DFT results

* hydroxylated alpha-phase Al2O3 (0001) with 15.3 × 10¹⁴ bridging OH groups per cm², Al atom (in CH4Al; bonded to H and C, and to 2 O of the surface) of reacted AlMe (turned into CH4Al (with H from the slab, on O)), adsorption density 0.73 nm⁻²: PBEsol ΔSCF on r2SCAN+rVV10 geometries (remark: its lab check passed, but had no case like this; other products may be lower) core-level Al 2p3/2 binding-energy shift (relative to the substrate's own line) 0.07 eV
* bare RuAl(110), surface Al atom (bonded to 6 Ru and 3 Al, and to Mo of the adsorbate; 0.2 Å below the adsorbate-free surface's top heavy atom) beside intact adsorbed MoOCl4, coverage 1.00 per nm²: RPBE ΔSCF on r2SCAN+rVV10 geometries (remark: its lab check passed, but had no case like this; at best metastable, as a reacted form is lower) core-level Al 2p3/2 binding-energy shift (relative to the substrate's own line) 0.09 eV
* α-cristobalite SiO2(101) with 2.4 OSiMe3 and 2.4 OH per nm², Al atom (bonded to 3 Cl, and to O of the surface) of intact adsorbed AlCl3, coverage 0.61 per nm²: r2SCAN ΔSCF on r2SCAN+rVV10 geometries (remark: not checked against measurements; one of several forms of this termination) core-level Al 2p3/2 binding-energy shift (relative to Al bonded to 3 Cl in gaseous AlCl3) -2.31 eV, initial-state part of the Al 2p3/2 shift (relative to Al bonded to 3 Cl in gaseous AlCl3) -1.37 eV, final-state (screening) part of the Al 2p3/2 shift (relative to Al bonded to 3 Cl in gaseous AlCl3) -0.94 eV
* bare AlN(10-10), surface Al atom (bonded to 3 N, and to O of the adsorbate; 0.1 Å below the adsorbate-free surface's top heavy atom) beside intact adsorbed acetylacetone (enol), coverage 1.08 per nm²: PBEsol ΔSCF on r2SCAN+rVV10 geometries (remark: its lab check passed, but had no case like this; at best metastable, as a reacted form is lower) core-level Al 2p3/2 binding-energy shift (relative to the substrate's own line) 0.52 eV
* clean (110)-oriented NiAl surface, surface Al atom (bonded to 6 Ni and 4 Al, and to O of the adsorbate; level with the adsorbate-free surface's top heavy atom) beside intact adsorbed hexafluoroacetylacetone (enol), adsorption density 1.08 nm⁻²: r2SCAN ΔSCF on r2SCAN+rVV10 geometries (remark: its lab check passed, but had no case like this) core-level Al 2p3/2 binding-energy shift (relative to the substrate's own line) 0.42 eV, initial-state part of the Al 2p3/2 shift (relative to the substrate's own line) 0.45 eV, final-state (screening) part of the Al 2p3/2 shift (relative to the substrate's own line) -0.03 eV